Simulation summary

Task: estimate the vdW-DF2 result for SiH4 adsorbed on Mo(110)-(2×1)-O with 0.5 ML O in threefold hollows (coverage 0.89 per nm², intact) (remark: not checked against measurements; at best metastable, as a reacted form is lower in r2SCAN+rVV10).
Answer: E_ads (negative for stable adsorption) -0.25 eV

Task: estimate the HSE06-D3//r2SCAN+rVV10 result for atomic F adsorbed on α-cristobalite SiO2(101) with 4.9 Si-CH3 per nm² (coverage 0.61 per nm²) (remark: not checked against measurements; at best metastable, as a reacted form is lower in r2SCAN+rVV10; a bond of the surface opens).
Answer: E_ads (negative for stable adsorption) -0.56 eV and adsorption energy using one-half the total energy of free F2 as the zero 0.22 eV

Q: What does HSE06-D3//r2SCAN+rVV10 give for MoCl5 adsorbed on a β-Si3N4(0001) surface terminated with 6.0 OH nm⁻² and 6.0 NH nm⁻² (coverage 0.67 per nm², intact) (remark: not checked against measurements; the surface is metastable, as it has a lower form; a bond of the surface opens)?
A: The E_ads (negative for stable adsorption) is -1.60 eV.

Q: What does RPBE//rev-vdW-DF2 give for Al(CH3)3 adsorbed on Al/Ni-terminated NiAl(110) precovered with 0.6 iPr-amd per nm² (1.64 nm² cell, iPr-amd: N,N'-diisopropylacetamidinate) (remark: the same calculation in rev-vdW-DF2 missed its lab check on clean surfaces)?
A: The adsorption energy (negative values indicate binding) is 0.07 eV.

Q: What does rev-vdW-DF2 give for O2 adsorbed on Ru(0001) precovered with 1.3 dmbd per nm² (1.59 nm² cell, dmbd: 2,3-dimethylbutadiene) (remark: this method missed its lab check on clean surfaces; an adsorbed state may be short-lived)?
A: The adsorption energy (negative values indicate binding) is -2.32 eV.

Q: What does optB88-vdW//rev-vdW-DF2 give for cyclo[C(CHCH3)CHCHCHCH] adsorbed on Ir(111) (remark: the same calculation in rev-vdW-DF2 missed its lab check)?
A: The adsorption energy (negative values indicate binding) is -3.48 eV and the reaction energy of formation from gaseous CH4 and gaseous H2 is 4.73 eV.

Task: estimate the rev-vdW-DF2//r2SCAN+rVV10 result for B2H6 adsorbed on hydroxylated wurtzite ZnO(10-10), with 3.0 terminal OH, 3.0 bridging OH and 3.0 H2O per nm² (coverage 0.75 per nm², intact) (remark: not checked against measurements; at best metastable, as a reacted form is lower in r2SCAN+rVV10).
Answer: E_ads (negative for stable adsorption) -0.28 eV

Q: What does RPBE//rev-vdW-DF2 give for TiCl4 adsorbed on the Si-terminated (111) face of C54-type TiSi2 after preadsorption of 5.9 Cl atoms per nm² (1.36 nm² cell) (remark: the same calculation in rev-vdW-DF2 missed its lab check on clean surfaces; the surface itself rearranges; the layer rearranges into a higher form than its reference, and a lower one may exist)?
A: The adsorption energy (negative values indicate binding) is 1.49 eV and the ΔE_ads relative to the clean surface (positive = weaker adsorption) is 0.82 eV.

Task: estimate the r2SCAN+rVV10 result for InMe3 adsorbed on amorphous Al2O3 with 7.2 OH per nm² (coverage 0.90 per nm², intact) (remark: not checked against measurements; one small patch, and a learned potential made the glass; the surface is metastable, as it has a lower form; at best metastable, as a reacted form is lower in r2SCAN+rVV10; a bond of the surface opens).
Answer: E_ads (negative for stable adsorption) -1.33 eV

Task: estimate the HSE06-D3//r2SCAN+rVV10 result for HfCl4 on clean GaN(10-10) (coverage 1.01 per nm², intact) (remark: not checked against measurements).
Answer: E_ads (negative for stable adsorption) -4.37 eV

Q: What does r2SCAN+rVV10 give for adsorbed SF4 on bare Cu(111) (coverage 1.14 per nm², intact) (remark: this method missed its lab check)?
A: The E_ads (negative for stable adsorption) is -0.45 eV.

Task: estimate the vdW-DF2 result for tricarbonyl(2,3-dimethylbutadiene)ruthenium adsorbed on Co(0001), with a full layer of H in fcc hollows (coverage 1.19 per nm², intact) (remark: not checked against measurements).
Answer: E_ads (negative for stable adsorption) -0.58 eV

Task: estimate the r2SCAN+rVV10//rev-vdW-DF2 result for SiO adsorbed on Ni-terminated δ-Ni2Si(100) (axes b < a < c) (remark: the same calculation in rev-vdW-DF2 missed its lab check).
Answer: adsorption energy (negative values indicate binding) -2.93 eV and ΔE_form with H2O, SiH4 and H2 gases as the energy reference -1.17 eV

Task: estimate the HSE06-D3//r2SCAN+rVV10 result for TiCl4 adsorption on OH- and H-covered Ge(100)-2×1, one OH and one H per dimer, all OH on the same side of the row (coverage 0.78 per nm², intact) (remark: not checked against measurements).
Answer: E_ads (negative for stable adsorption) -1.28 eV

Q: What does rev-vdW-DF2 give for SiCl2 on Co/Si-terminated CoSi(100) with 10.2 preadsorbed O atoms/nm² (1.17 nm² cell) (remark: this method missed its lab check on clean surfaces; the surface itself rearranges; the layer rearranges into a lower form than its reference; the layer has a lower arrangement that the search missed; may include a further rebuilding of the surface)?
A: The adsorption energy (negative values indicate binding) is -2.16 eV and the ΔE_ads relative to the clean surface (positive = weaker adsorption) is 0.26 eV.

Task: estimate the RPBE-D3//r2SCAN+rVV10 result for MoF6(ads) on Si0.5Ge0.5(100)-(2×1)-H, with two H per dimer, one on each atom (coverage 0.82 per nm², intact) (remark: not checked against measurements; the gap nearly closes, so it's sensitive to the cell and method; one random arrangement of the alloy; at best metastable, as a reacted form is lower in r2SCAN+rVV10).
Answer: E_ads (negative for stable adsorption) -0.66 eV